Calculations on Zn on Si's site next to interstitial Co in diamond cubic Si in Fd-3m (in its lowest form at each charge) with HSE06 hybrid DFT yield a change in formation energy at a hydrostatic volume change of -1.5% (charge -1, Fermi level at the valence band top) of 46 meV, a change in formation energy at a hydrostatic volume change of +1.5% (charge -1, Fermi level at the valence band top) of -47 meV, a change in formation energy at -2% biaxial strain in the (001) plane in the most favourable orientation (charge -1, Fermi level at the valence band top) of -27 meV, a change in formation energy at +2% biaxial strain in the (001) plane in the most favourable orientation (charge -1, Fermi level at the valence band top) of -256 meV, a change in formation energy at -1% strain under uniaxial stress along [110] in the most favourable orientation (charge -1, Fermi level at the valence band top) of -66 meV and a change in formation energy at +1% strain under uniaxial stress along [110] in the most favourable orientation (charge -1, Fermi level at the valence band top) of -67 meV. Calculations on the Al_Hf–La_Hf pair in HfO2 (hafnium dioxide) in Pca21, orthorhombic (ground-state structure at each charge state q) with HSE06 hybrid DFT (remark: not checked against measurements) yield a change in formation energy at a hydrostatic volume change of -1.5% (charge -2, Fermi level at the valence band top) of 207 meV, a change in formation energy at a hydrostatic volume change of +1.5% (charge -2, Fermi level at the valence band top) of -211 meV, a change in formation energy at -2% biaxial strain in the (001) plane (charge -2, Fermi level at the valence band top) of 225 meV, a change in formation energy at +2% biaxial strain in the (001) plane (charge -2, Fermi level at the valence band top) of -375 meV, a change in formation energy at -1% strain under uniaxial stress along [100] (charge -2, Fermi level at the valence band top) of 4 meV and a change in formation energy at +1% strain under uniaxial stress along [100] (charge -2, Fermi level at the valence band top) of -15 meV.